Formula, System, Functional, Remark, Result
a 4-atom Re cluster on bare GaN(10-10), "lowest form found, unreacted with the surface", PBEsol, the same calculation in r2SCAN+rVV10 missed its lab check, "energy per metal atom referenced to the bulk phase of the metal 3.02 eV; cohesive energy per atom of the adsorbed cluster, including its bonding to the surface, vs. free atoms (positive = bound) 5.77 eV"
"4-atom Mg cluster on the bare, p(2×2)-reconstructed Si(100) surface with buckled dimers", "lowest-energy structure found, unreacted with the surface", PBEsol, the same calculation in r2SCAN+rVV10 missed its lab check, "energy per metal atom referenced to the bulk phase of the metal -0.28 eV; cohesive energy per atom of the adsorbed cluster, including its bonding to the surface, vs. free atoms (positive = bound) 1.99 eV; splitting energy into 2-atom + 2-atom adsorbed clusters 0.66 eV"
3-atom Pt cluster on the β-Si₃N₄(101̄0) surface terminated by 4.5 NH₂ and 4.5 NH per nm², "lowest-energy structure found, unreacted with the surface", r2SCAN+rVV10, this method missed its lab check; may include a change of the surface itself, "energy per metal atom referenced to the bulk phase of the metal 2.13 eV; cohesive energy per atom of the adsorbed cluster, including its bonding to the surface, vs. free atoms (positive = bound) 3.98 eV"
"4-atom Nb cluster on the bare, p(2×2)-reconstructed Ge(100) surface with buckled dimers", "lowest-energy structure found, unreacted with the surface", r2SCAN+rVV10, this method missed its lab check; an atom lies within the surface; the flat form isn't level, "energy per metal atom referenced to the bulk phase of the metal 0.74 eV; cohesive energy per atom of the adsorbed cluster, including its bonding to the surface, vs. free atoms (positive = bound) 6.02 eV"
Al_4 adsorbed on TMS-functionalized α-cristobalite SiO₂(101) (2.4 O-TMS and 2.4 OH groups per nm²), "lowest-energy structure found, unreacted with the surface", rev-vdW-DF2, the same calculation in r2SCAN+rVV10 missed its lab check; may include a change of the surface itself; an atom lies within the surface; rests on an intact structure that is metastable against reacting with the surface, "energy per metal atom referenced to the bulk phase of the metal 1.64 eV; cohesive energy per atom of the adsorbed cluster, including its bonding to the surface, vs. free atoms (positive = bound) 1.71 eV; splitting energy into 2-atom + 2-atom adsorbed clusters 2.55 eV"
Fe cluster with 2 atoms on a free-standing MoS₂ single layer containing V_S at one in 16 top S sites, "lowest-energy structure found, unreacted with the surface", rev-vdW-DF2, the same calculation in r2SCAN+rVV10 missed its lab check; its magnetic state differs between methods, "energy per metal atom referenced to the bulk phase of the metal 1.58 eV; cohesive energy per atom of the adsorbed cluster, including its bonding to the surface, vs. free atoms (positive = bound) 3.45 eV"
a 5-atom Pd cluster on Rh(111), "lowest form found, unreacted with the surface", RPBE, the same calculation in r2SCAN+rVV10 missed its lab check; this method wrongly makes the bulk metal magnetic, energy per metal atom referenced to the bulk phase of the metal 0.14 eV
a 5-atom Fe cluster on monolayer MoTe2, "lowest form found, unreacted with the surface", rev-vdW-DF2, the same calculation in r2SCAN+rVV10 missed its lab check, "energy per metal atom referenced to the bulk phase of the metal 2.09 eV; cohesive energy per atom of the adsorbed cluster, including its bonding to the surface, vs. free atoms (positive = bound) 2.94 eV"
"a 3-atom Ti cluster on hydroxylated monoclinic HfO2(-111), with 2.3 terminal OH and 2.3 bridging OH per nm²", "lowest form found, including any reaction with the surface", r2SCAN+rVV10, "this method missed its lab check; it reacts with the surface, and a lower structure may well be missing", "energy per metal atom referenced to the bulk phase of the metal 0.77 eV; cohesive energy per atom of the adsorbed cluster, including its bonding to the surface, vs. free atoms (positive = bound) 4.11 eV"
Pd_2 cluster adsorbed on Ag(111), "lowest-energy structure found, unreacted with the surface", r2SCAN+rVV10, this method missed its lab check; this method wrongly makes the bulk metal magnetic, energy per metal atom referenced to the bulk phase of the metal 1.16 eV
Pd_2/C54-TiSi₂(001) (bare), "lowest-energy motif found, surface reactions not excluded", r2SCAN+rVV10, "this method missed its lab check; may include a change of the surface itself; it reacts with the surface, and a lower structure may well be missing; this method wrongly makes the bulk metal magnetic; the thin slab distorts; the surface is metastable, as it has a lower form", energy per metal atom referenced to the bulk phase of the metal -0.80 eV
6-atom Al cluster on TiN(111) capped by 1 ML F occupying the N sites of the following layer, "lowest-energy structure found, unreacted with the surface", r2SCAN+rVV10, this method missed its lab check; rests on an intact structure that is metastable against reacting with the surface; an idealized termination, "energy per metal atom referenced to the bulk phase of the metal 1.58 eV; cohesive energy per atom of the adsorbed cluster, including its bonding to the surface, vs. free atoms (positive = bound) 2.15 eV; splitting energy into 4-atom + 2-atom adsorbed clusters 3.57 eV; splitting energy into 3-atom + 3-atom adsorbed clusters 3.52 eV"
Re_4 on single-layer WS₂, "lowest-energy structure found, unreacted with the surface", PBEsol, the same calculation in r2SCAN+rVV10 missed its lab check; rests on an intact structure that is metastable against reacting with the surface, "energy per metal atom referenced to the bulk phase of the metal 3.70 eV; cohesive energy per atom of the adsorbed cluster, including its bonding to the surface, vs. free atoms (positive = bound) 5.09 eV; splitting energy into 2-atom + 2-atom adsorbed clusters 5.88 eV"